DFT results

| Compound | Space group | Theory | Result |
|---|---|---|---|
| BaSrTh2N4 | R-3m | r²SCAN+rVV10 | magnetic moment 0.00 μB per atom |
| Zr2HgN | P63/mmc | DFT-PBEsol | rise of pressure for each kelvin at fixed volume and 300 K by PBEsol 3.33 MPa/K; absolute value of the mean linear thermal expansion at 300 K by PBEsol 7.6 10⁻⁶/K |
| ZrTlS$_{2}$ | R$\bar{3}$m | DFT-r2SCAN | formation energy -1.36 eV per atom |
| ZrThSe$_{6}$ | Pm | a calculation of effective masses (r²SCAN on HSE06+D3's structure, without spin-orbit coupling) | mean hole mass 0.93 mₑ; hole mass in the lightest direction 0.40 mₑ; hole mass in the heaviest direction 16.33 mₑ; density-of-states mass of the holes 2.94 mₑ; holes' distance to the next band at their edge 0.42 eV; holes' least distance to the next band, among the states near their edge 0.14 eV |